According to r2SCAN molecular dynamics, one impact of a neutral 50 eV Ar atom on fluorinated monoclinic HfO2(-111) surface with 18.3 F atoms per nm² (impact at θi = 75°, aimed 0.66 Å off F lying 1.8 Å above the top and 1.29 Å off F lying 1.0 Å above the top, slab held at 0 K, depths counted downward from the highest host atom, negative above it) (remark: one trajectory, not a mean) has a kinetic energy of the impinging particle at a simulation time of 99.2 fs of 29.74 eV.
At the r2SCAN molecular dynamics level, one impact of a neutral 5 eV O atom on 1L-MoS2 (perpendicular impact 0.1 Å from the topmost Mo atom, incidence line passing top-layer S atoms at 1.77 Å and 1.80 Å, substrate T = 0 K, depth referenced to the highest host atom, negative values above it) (remark: the total energy wasn't well conserved; one trajectory, not a mean) shows a kinetic energy of the impinging particle at a simulation time of 1.2 fs of 5.05 eV, a kinetic energy of the impinging particle at a simulation time of 9.2 fs of 5.07 eV, a kinetic energy of the impinging particle at a simulation time of 17.3 fs of 4.85 eV, a kinetic energy of the impinging particle at a simulation time of 25.8 fs of 4.13 eV, a kinetic energy of the impinging particle at a simulation time of 35.2 fs of 3.10 eV and a kinetic energy of the impinging particle at a simulation time of 50 fs of 1.66 eV.
According to r2SCAN molecular dynamics, one impact of a neutral 75 eV Ar atom on Si(100)-(2×1) surface with all dimers doubly occupied by F (one per dimer atom) (incident along the normal, aimed at a point 0.1 Å from the middle of the widest gap between the top atoms, on a line that passes 1.89 Å from Si 1.2 Å below the top and 0.15 Å from Si 2.5 Å below the top, slab at 0 K, depth below the host's uppermost atom (above it counts as negative)) (remark: one trajectory, not a mean) has a kinetic energy of the impinging particle at a simulation time of 504.9 fs of 0.14 eV.
At the r2SCAN molecular dynamics level, one impact of a neutral 25 eV Ar atom on α-quartz SiO2(0001) with 9.7 geminal silanols per nm², after adding 2.8 HCl per nm² (incident along the normal, on a line that passes 1.88 Å from Cl 2.1 Å above the top and 0.48 Å from H 0.6 Å above the top, slab at 0 K, depths below the host's highest atom, negative above it) (remark: the total energy wasn't well conserved; one trajectory, not a mean) shows a kinetic energy of the impinging particle at a simulation time of 1.2 fs of 25.01 eV, a kinetic energy of the impinging particle at a simulation time of 7.1 fs of 24.95 eV, a kinetic energy of the impinging particle at a simulation time of 13 fs of 24.57 eV, a kinetic energy of the impinging particle at a simulation time of 19 fs of 23.18 eV, a kinetic energy of the impinging particle at a simulation time of 25.1 fs of 21.00 eV and a kinetic energy of the impinging particle at a simulation time of 31.5 fs of 19.42 eV.